Simulation summary

Crystal, Symmetry, Theory, "Energy of mixing ΔE_mix (reference states: Tl3NbSe4 and Tl3TaSe4, both in space group I-43m) [meV per atom]"
NbTaTl6Se8, P-43m, PBE, 0.031